Calculated properties

Si (space group Fd-3m), interstitial La at the Lomer edge dislocation, Burgers vector 1/2⟨110⟩, line along ⟨110⟩, glide plane (001), core structure: 5/7 ring, one defect per 15.4 Å of line / dielectric-dependent r2SCAN hybrid on r2SCAN geometries (remark: the same calculation in r2SCAN missed its lab check; the clean core has a lower form, which was corrected for; the crystal between the cell's cores is strongly sheared) / binding energy to the dislocation in charge state +1 (positive = attractive) 4.11 eV